Calculated properties

- PbLiSb (P4/nmm, No. 129): r²SCAN+rVV10 electron density-of-states effective mass 1.3 m_e, N_c at 300 K 3.6e+19 cm^-3, energy of the next conduction band above the lowest one 0.00 eV, hole effective mass m_p* 0.15 m_e, m_h* (DOS) 1.0 m_e, effective density of states at the valence band edge at 300 K 2.5e+19 cm^-3